When the (110) facet of ruthenium diboride (RuB<sub>2</sub>) in Pmmn (thickness t = 7.3 Å) is calculated with r²SCAN, the density of states within about 0.2 eV of the Fermi level is 0.328 states/eV per atom.